| compound | space group | theory | result |
|---|---|---|---|
| Cs2Rb3Br5 | C2/m | r2SCAN+rVV10 | nearest neighbours (Rb–Br) 3.26 Å; nearest neighbours (Cs–Br) 3.66 Å |
| Au2Pd3Zr | No. 65 | r2SCAN | nearest neighbours (Zr–Pd) 2.82 Å; nearest neighbours (Pd–Au) 2.83 Å |
| RbNaTlSe2 | C2/m | r2SCAN+rVV10 | nearest neighbours (Tl–Se) 2.78 Å; nearest neighbours (Na–Se) 2.79 Å; nearest neighbours (Rb–Se) 3.37 Å |
| MoGa2CaO6 | No. 15 | r2SCAN+U | nearest neighbours (Ga–O) 1.82 Å; nearest neighbours (Mo–O) 1.97 Å; nearest neighbours (Ca–O) 2.27 Å |
| Sc16O15 | No. 166 | r2SCAN | nearest neighbours (Sc–O) 2.20 Å |
| CrRbCs2OF5 | No. 42 | r2SCAN+U | nearest neighbours (Cr–O) 1.68 Å; nearest neighbours (Cr–F) 1.89 Å; nearest neighbours (Rb–F) 2.67 Å; nearest neighbours (Cs–F) 3.19 Å |
| YMgZn2 | Fm-3m | r2SCAN | nearest neighbours (Mg–Zn) 2.94 Å; nearest neighbours (Y–Zn) 2.94 Å |
| Al2Ga4O9 | No. 165 | r2SCAN | nearest neighbours (Al–O) 1.86 Å; nearest neighbours (Ga–O) 1.92 Å |
| Ti2TaZn | P4/mmm | r2SCAN | nearest neighbours (Ti–Zn) 2.78 Å; nearest neighbours (Ti–Ta) 2.81 Å |
| PuThCa2N4 | No. 10 | r2SCAN | nearest neighbours (Pu–N) 2.39 Å; nearest neighbours (Th–N) 2.45 Å; nearest neighbours (Ca–N) 2.58 Å |
| AgYCaSe3 | No. 11 | r2SCAN+rVV10 | nearest neighbours (Ag–Se) 2.62 Å; nearest neighbours (Y–Se) 2.86 Å; nearest neighbours (Ca–Se) 2.99 Å |
| NpPdHg2O6 | No. 12 | r2SCAN | nearest neighbours (Np–O) 1.92 Å; nearest neighbours (Pd–O) 1.99 Å; nearest neighbours (Hg–O) 2.14 Å |